Simulation summary

| compound | symmetry | functional | result |
|---|---|---|---|
| MgCaO$_4$ | P2$_1$/c | HSE06 | crystal density 3.188 g/cm^3; average nearest-neighbor distance ⟨d$_{NN}$⟩ 1.708 Å; cell length a 5.109 Å; unit-cell parameter b 5.057 Å; c lattice constant 5.176 Å; conventional unit cell angle β 90.30 deg |
| Pd$_2$Pt$_7$NiCo$_2$ | I4mm | r2SCAN | crystal density 17.03 g/cm^3; average nearest-neighbor distance ⟨d$_{NN}$⟩ 2.669 Å; cell length a 3.846 Å; c lattice constant 23.13 Å; average distance from Pt to its 12 nearest neighbors 2.735 Å; average distance from Ni to its 12 nearest neighbors 2.724 Å |
| AsPTe3 | C2/m | rVV10 | crystal density 5.703 g/cm^3; average nearest-neighbor distance ⟨d$_{NN}$⟩ 2.839 Å; cell length a 19.75 Å; unit-cell parameter b 4.094 Å; c lattice constant 7.094 Å; conventional unit cell angle β 97.04 deg |
| BeLi$_2$GeSe$_4$ | I-4 | PBEsol | crystal density 3.984 g/cm^3; average nearest-neighbor distance ⟨d$_{NN}$⟩ 2.324 Å; cell length a 5.836 Å; c lattice constant 10.07 Å; average distance from Li to its 4 nearest neighbors 2.546 Å |